Task: estimate the HSE06 on r2SCAN geometries result for an In atom (bonded to 6 O; 3.86 Å from the defect) at an O vacancy holding one H (charge -1; as H on metal; the missing O was bonded to 2 In and 1 Ga; nearest metals Ga at 1.8 Å, In at 2.2 Å, In at 2.5 Å, Ga at 3.2 Å and In at 3.5 Å) in amorphous InGaZnO₄ with a low mass density of 5.24 g cm⁻³ (remark: such values missed their lab check, which had only other elements; a learned potential made the glass; metals trap two of the electrons, and in HSE06 such forms are almost never as stable as charge +1; includes a lasting rearrangement of the glass).
Answer: ¹¹⁵In NQCC (C_Q) -151 MHz

Task: estimate the r2SCAN result for an In atom (bonded to 5 O; to 6 O without the defect; 2.42 Å from the defect) at an O vacancy (charge +2; the missing O was bonded to 3 In and 1 Zn; nearest metals In at 2.3 Å, In at 2.4 Å, In at 2.4 Å, Zn at 2.7 Å and Ga at 3.6 Å) in amorphous multicomponent oxide with In, Ga and Zn cations in a mole ratio of 4:1:1 (remark: such values missed their lab check, which had only other elements; a learned potential made the glass; includes a lasting rearrangement of the glass).
Answer: ¹¹⁵In NQCC (C_Q) 261 MHz and electric field gradient asymmetry parameter 0.86

Task: estimate the LAK on r2SCAN geometries result for an In atom (bonded to 6 O; 3.91 Å from the defect) at an O vacancy holding one H (charge -1; as H on metal; the missing O was bonded to 2 In, 1 Ga and 1 Zn; nearest metals Ga at 2.0 Å, In at 2.2 Å, In at 2.2 Å, Zn at 2.3 Å and In at 3.4 Å) in amorphous multicomponent oxide with In, Ga and Zn cations in a mole ratio of 5:1:3 (remark: such values missed their lab check, which had only other elements; a learned potential made the glass; it may ionize in a larger cell; metals trap two of the electrons, and in HSE06 such forms are almost never as stable as charge +1).
Answer: ¹¹⁵In NQCC (C_Q) -87 MHz

Task: estimate the LAK on r2SCAN geometries result for an In atom (bonded to 5 O; to 6 O without the defect; 3.99 Å from the defect) at an O vacancy holding one H (charge +1; as H on metal; the missing O was bonded to 1 In and 2 Ga; nearest metals Ga at 1.7 Å, In at 2.2 Å, Ga at 2.4 Å, Ga at 2.7 Å and Ga at 3.5 Å) in amorphous In-Ga-O with In:Ga = 3:1 (remark: such values missed their lab check, which had only other elements; a learned potential made the glass).
Answer: ¹¹⁵In NQCC (C_Q) 201 MHz

Task: estimate the HSE06 on r2SCAN geometries result for an In atom (bonded to 5 O; to 6 O without the defect; 2.24 Å from the defect) at an O vacancy (charge 0; the missing O was bonded to 2 In and 1 Ga; nearest metals Ga at 1.6 Å, In at 1.7 Å, In at 2.2 Å, Zn at 3.8 Å and In at 3.9 Å) in amorphous multicomponent oxide with In, Ga and Zn cations in a mole ratio of 2:1:1 (remark: such values missed their lab check, which had only other elements; a learned potential made the glass).
Answer: ¹¹⁵In NQCC (C_Q) 225 MHz

Task: estimate the r2SCAN result for an In atom (with a share of the trapped electrons; neighbours O at 2.12, 2.23, 2.25 and 2.28 Å; H at 2.03 Å; nearest metal Ga at 2.76 Å; 1.98 Å from the defect) at an O vacancy holding one H (charge -1; as H on metal; the missing O was bonded to 3 In and 1 Ga; nearest metals Ga at 1.4 Å, In at 2.0 Å, In at 2.5 Å, In at 3.6 Å and Ga at 3.9 Å) in amorphous multicomponent oxide with In, Ga and Zn cations in a mole ratio of 3:1:1 (remark: such values missed their lab check, which had only other elements; a learned potential made the glass; metals trap two of the electrons, and in HSE06 such forms are almost never as stable as charge +1).
Answer: ¹¹⁵In NQCC (C_Q) 215 MHz and electric field gradient asymmetry parameter 0.50